- double perovskite TaCrCa₂O₆: r2SCAN+U conduction-band density-of-states effective mass 1.3 m_e, conduction band effective density of states Nc at 300 K 3.9e+19 per cm³, gap to the next-higher conduction band in the same spin channel 0.03 eV, valence-band hole effective mass 4.0 m_e, valence band DOS mass 5.3 m_e, effective density of states at the valence band edge at 300 K 3.1e+20 per cm³
- Ba6Mn5O16 [Cmce]: r2SCAN+U conduction-band density-of-states effective mass 16 m_e, conduction band effective density of states Nc at 300 K 1.7e+21 per cm³, gap to the next-higher conduction band in the same spin channel 0.00 eV, valence-band hole effective mass 5.7 m_e, valence band DOS mass 7.4 m_e, effective density of states at the valence band edge at 300 K 5.1e+20 per cm³
- Hg(ClO₄)₂·6H₂O [P3̄m1, trigonal]: r2SCAN+rVV10 conduction-band density-of-states effective mass 0.85 m_e, conduction band effective density of states Nc at 300 K 2e+19 per cm³, spacing of the two lowest CBs 2.51 eV, valence-band hole effective mass 17 m_e, valence band DOS mass 20 m_e, effective density of states at the valence band edge at 300 K 2.2e+21 per cm³
- Ag₈CeSe₆ [R3̄, rhombohedral]: r2SCAN conduction-band density-of-states effective mass 29 m_e, conduction band effective density of states Nc at 300 K 3.9e+21 per cm³, spacing of the two lowest CBs 0.11 eV, valence-band hole effective mass 2.0 m_e, valence band DOS mass 4.8 m_e, effective density of states at the valence band edge at 300 K 2.7e+20 per cm³
- Li₂ScHP₂O₈ [P2₁, monoclinic]: r2SCAN conduction-band density-of-states effective mass 12 m_e, conduction band effective density of states Nc at 300 K 1.1e+21 per cm³, spacing of the two lowest CBs 0.00 eV, valence-band hole effective mass 9.0 m_e, valence band DOS mass 14 m_e, effective density of states at the valence band edge at 300 K 1.4e+21 per cm³
- LiNbO3 [Amm2]: r2SCAN conduction-band density-of-states effective mass 1.6 m_e, conduction band effective density of states Nc at 300 K 5e+19 per cm³, spacing of the two lowest CBs 1.69 eV, valence-band hole effective mass 1.7 m_e, valence band DOS mass 4.6 m_e, effective density of states at the valence band edge at 300 K 2.5e+20 per cm³
- TlSnVF6 [P1]: r2SCAN+U conduction-band density-of-states effective mass 13 m_e, conduction band effective density of states Nc at 300 K 1.1e+21 per cm³, gap to the next-higher conduction band in the same spin channel 1.12 eV, separation between the spin-up and spin-down conduction band minima 1.22 eV, valence-band hole effective mass 14 m_e, valence band DOS mass 10 m_e
- Co₃B₂O₆ [P2₁2₁2, orthorhombic]: r2SCAN+U conduction-band density-of-states effective mass 21 m_e, conduction band effective density of states Nc at 300 K 2.4e+21 per cm³, gap to the next-higher conduction band in the same spin channel 0.00 eV, valence-band hole effective mass 21 m_e, valence band DOS mass 20 m_e, effective density of states at the valence band edge at 300 K 2.2e+21 per cm³
- Li2CaBr4 [C2/m]: r2SCAN+rVV10 conduction-band density-of-states effective mass 1.2 m_e, conduction band effective density of states Nc at 300 K 3.4e+19 per cm³, spacing of the two lowest CBs 0.32 eV, valence-band hole effective mass 1.5 m_e, valence band DOS mass 1.9 m_e, effective density of states at the valence band edge at 300 K 6.7e+19 per cm³
- Zn₃V₂O₁₈P₄ [Fmm2, orthorhombic]: r2SCAN conduction-band density-of-states effective mass 4.4 m_e, conduction band effective density of states Nc at 300 K 2.3e+20 per cm³, spacing of the two lowest CBs 0.18 eV, valence-band hole effective mass 13 m_e, valence band DOS mass 8.7 m_e, effective density of states at the valence band edge at 300 K 6.4e+20 per cm³
- Mg₂CaCs₃Cl₉ [P3̄m1, trigonal]: r2SCAN+rVV10 conduction-band density-of-states effective mass 0.42 m_e, conduction band effective density of states Nc at 300 K 6.8e+18 per cm³, spacing of the two lowest CBs 0.57 eV, valence-band hole effective mass 2.1 m_e, valence band DOS mass 7.9 m_e, effective density of states at the valence band edge at 300 K 5.5e+20 per cm³
- Ba₃OSe₂ [C2/c, monoclinic]: r2SCAN+rVV10 conduction-band density-of-states effective mass 2.1 m_e, conduction band effective density of states Nc at 300 K 7.8e+19 per cm³, spacing of the two lowest CBs 0.00 eV, valence-band hole effective mass 3.9 m_e, valence band DOS mass 8.7 m_e, effective density of states at the valence band edge at 300 K 6.4e+20 per cm³
- Ba₆Sb₂AsN [P2₁/c, monoclinic]: r2SCAN+rVV10 conduction-band density-of-states effective mass 0.73 m_e, conduction band effective density of states Nc at 300 K 1.6e+19 per cm³, spacing of the two lowest CBs 0.21 eV, valence-band hole effective mass 1.1 m_e, valence band DOS mass 1.9 m_e, effective density of states at the valence band edge at 300 K 6.5e+19 per cm³
- AmLa₆O₁₂ [R3̄, rhombohedral]: r2SCAN conduction-band density-of-states effective mass 20 m_e, conduction band effective density of states Nc at 300 K 2.3e+21 per cm³, gap to the next-higher conduction band in the same spin channel 1.08 eV, valence band DOS mass 23 m_e, effective density of states at the valence band edge at 300 K 2.8e+21 per cm³, energy separation to the next valence band of the same spin 0.00 eV
- KAgTcCl6 [P-31c]: r2SCAN+rVV10 conduction-band density-of-states effective mass 8.6 m_e, conduction band effective density of states Nc at 300 K 6.3e+20 per cm³, gap to the next-higher conduction band in the same spin channel 0.00 eV, valence band DOS mass 25 m_e, effective density of states at the valence band edge at 300 K 3.2e+21 per cm³, energy separation to the next valence band of the same spin 0.00 eV
- MgAgRbSe₂ [Cmme, orthorhombic]: r2SCAN+rVV10 conduction-band density-of-states effective mass 0.44 m_e, conduction band effective density of states Nc at 300 K 7.3e+18 per cm³, spacing of the two lowest CBs 0.40 eV, valence-band hole effective mass 0.73 m_e, valence band DOS mass 0.97 m_e, effective density of states at the valence band edge at 300 K 2.4e+19 per cm³
- AlIrNiZr [F4̄3m, cubic]: r2SCAN conduction-band density-of-states effective mass 2.7 m_e, conduction band effective density of states Nc at 300 K 1.1e+20 per cm³, gap to the next-higher conduction band in the same spin channel 0.44 eV, valence-band hole effective mass 0.43 m_e, valence band DOS mass 2.9 m_e, effective density of states at the valence band edge at 300 K 1.2e+20 per cm³
- KFeAlF6 [C2/c]: r2SCAN+U conduction-band density-of-states effective mass 22 m_e, conduction band effective density of states Nc at 300 K 2.6e+21 per cm³, gap to the next-higher conduction band in the same spin channel 0.00 eV, separation between the spin-up and spin-down conduction band minima 0.26 eV, valence band DOS mass 30 m_e, effective density of states at the valence band edge at 300 K 4.1e+21 per cm³
- PaLaRa₂O₆ [C2/m, monoclinic]: r2SCAN conduction-band density-of-states effective mass 25 m_e, conduction band effective density of states Nc at 300 K 3.1e+21 per cm³, spacing of the two lowest CBs 0.43 eV, valence-band hole effective mass 1.3 m_e, valence band DOS mass 1.4 m_e, effective density of states at the valence band edge at 300 K 4.3e+19 per cm³
- HfOSe [P2₁3, cubic]: r2SCAN conduction-band density-of-states effective mass 3.8 m_e, conduction band effective density of states Nc at 300 K 1.9e+20 per cm³, spacing of the two lowest CBs 0.00 eV, valence-band hole effective mass 1.1 m_e, valence band DOS mass 2.1 m_e, effective density of states at the valence band edge at 300 K 7.9e+19 per cm³
- C₁₃H₁₄O₂ [P2₁, monoclinic]: r2SCAN+rVV10 conduction-band density-of-states effective mass 11 m_e, conduction band effective density of states Nc at 300 K 9.7e+20 per cm³, spacing of the two lowest CBs 0.00 eV, valence-band hole effective mass 3.8 m_e, valence band DOS mass 6.7 m_e, effective density of states at the valence band edge at 300 K 4.4e+20 per cm³
- LaICl₂ [P2₁/m, monoclinic]: r2SCAN+rVV10 conduction-band density-of-states effective mass 16 m_e, conduction band effective density of states Nc at 300 K 1.6e+21 per cm³, spacing of the two lowest CBs 0.00 eV, valence-band hole effective mass 2.1 m_e, valence band DOS mass 3.1 m_e, effective density of states at the valence band edge at 300 K 1.4e+20 per cm³
- GeAs₂O₇ [P1̄, triclinic]: r2SCAN conduction-band density-of-states effective mass 0.45 m_e, conduction band effective density of states Nc at 300 K 7.6e+18 per cm³, spacing of the two lowest CBs 1.98 eV, valence-band hole effective mass 5.8 m_e, valence band DOS mass 6.5 m_e, effective density of states at the valence band edge at 300 K 4.2e+20 per cm³
- BeHg₃Te₄ [P4̄3m, cubic]: r2SCAN+rVV10 conduction-band density-of-states effective mass 0.052 m_e, conduction band effective density of states Nc at 300 K 2.9e+17 per cm³, spacing of the two lowest CBs 1.02 eV, valence-band hole effective mass 0.68 m_e, valence band DOS mass 2.7 m_e, effective density of states at the valence band edge at 300 K 1.1e+20 per cm³